DFT results

formula & system & theory & remark & result \\
\hline
Mn + Sb system (two neutral atoms in free space) & lowest-energy electronic solution found, head-on encounter, energy as E_CM & scalar-relativistic r2SCAN & not checked against measurements & minimum approach distance at an energy of 1000 eV 0.614 angstrom; minimum approach distance at an energy of 3000 eV 0.4376 angstrom \\
Rb + Ru system (two neutral atoms in free space) & lowest-energy electronic solution found, head-on encounter, energy as E_CM & scalar-relativistic PBE0 & not checked against measurements & minimum approach distance at an energy of 1000 eV 0.654 angstrom; minimum approach distance at an energy of 3000 eV 0.4667 angstrom \\
Mn + Pd system (two neutral atoms in free space) & lowest-energy electronic solution found, head-on encounter, energy as E_CM & scalar-relativistic LDA & not checked against measurements & minimum approach distance at an energy of 1000 eV 0.600 angstrom; minimum approach distance at an energy of 3000 eV 0.422 angstrom \\
an isolated pair of neutral Te and Ta atoms & lowest electronic state found, head-on collision, by centre-of-mass energy & scalar-relativistic r2SCAN & not checked against measurements; lacks spin-orbit coupling, which matters here & minimum approach distance at an energy of 1 eV 1.957 angstrom; minimum approach distance at an energy of 3 eV 1.895 angstrom; minimum approach distance at an energy of 10 eV 1.753 angstrom; minimum approach distance at an energy of 30 eV 1.543 angstrom; minimum approach distance at an energy of 100 eV 1.257 angstrom \\